DFT results

[r2SCAN meta-GGA] ScYO₂Te in P2₁/m, at 300 K: lattice thermal conductivity within one 100 nm grain (a) = 2.7 W/(m K), lattice thermal conductivity within one 100 nm grain (b) = 6.4 W/(m K), lattice thermal conductivity within one 100 nm grain (c) = 4.0 W/(m K)
[r2SCAN and r2SCAN+rVV10] Rb2(OH)Br in P21/m: highest polar longitudinal frequency = 3751 cm-1